Simulation summary

cubic CaCl₂(111) surface (space group No. 225) by DFT (r2SCAN) => ionization potential 7.66 eV
tetragonal Ta₄N₅ (space group No. 87) by Meep, on r2SCAN => wire-grid extinction ratio at 365 nm 13.3 dB, wire-grid transmittance at 365 nm 60 %